Calculated properties

[DFT-r2SCAN] orthorhombic SnPb2SiGe4 (Amm2), -0.75% (010) biaxial strain (remark: doubtful: the average over energy may be far from the value at the Fermi level itself, and can even change the other way): density of electronic states g(E) within roughly 0.2 eV on either side of the Fermi level = 0.066 states/eV per atom